{"compound": "orthorhombic Rb2TlI3", "space_group": "Immm", "method": "LDA", "elastic Debye temperature [K]": 111.3}
{"compound": "rhombohedral HgMn4S2Te3", "space_group": "R3m", "system": "at the lattice parameters of HgZn4S2Te3", "method": "r²SCAN", "density of states within about 0.2 eV of the Fermi level [states/eV per atom]": 0.196, "spin polarisation near the Fermi level [%]": -69.14, "largest spin moment on one atom [μB]": 4.485}